Simulation summary

Q: What does PBE give for Ag1 Au1 Zn6 (R3̄m) (at 5 GPa)?
A: The dilatation ΔV/V is -4.877 %.

Task: estimate the GLLB-SC result for Cd2Zn2Se3Te (Pmm2).
Answer: calculated Eg^dir 0.986 eV

Q: What does TPSS give for Ge1 Ni4 Si3 (R3) (+2.4% biaxial strain in the (0001) plane)?
A: The density of states within about 0.2 eV of the Fermi energy is 0.356 states/eV per atom.

Task: estimate the PBE result for Ca1 Hf2 O6 Sr1 (Pmm2).
Answer: ρ_calc 6.743 g/cm³, average nearest-neighbor distance ⟨dNN⟩ 2.143 Å, lattice parameter along the a axis 4.116 Å, length of lattice vector b 8.233 Å, unit-cell edge length c 4.219 Å and ⟨d⟩ from the Ca site to its 12 NNs 2.917 Å

Task: estimate the r2SCAN result for Bi4 O4 Se1 Te1 (Cmmm).
Answer: calculated bandgap energy 0.45 eV

Task: estimate the LDA result for O6 Si2 Sn1 (C222) (remark: doubtful).
Answer: hole effective mass (harmonic mean over directions) 1.933 m0

Task: estimate the PBE+D3(BJ) result for Ga1 In1 Se1 Te1 (R3m) (+2.4% biaxial strain in the (0001) plane).
Answer: out-of-plane strain normal to (0001) -1.757 %

Q: What does PBE0@PBE give for InAl3P2As2 (Pmm2) (+1.5% biaxial strain in the (010) plane)?
A: The calculated Eg^dir is 2.704 eV.